{"formula": "zinc-blende AlSb", "measured": "hole mass 0.4 m_e (mean value)", "xc": "PBE", "directional harmonic mean hole mass ⟨1/m_h*⟩⁻¹ [m0]": 0.174}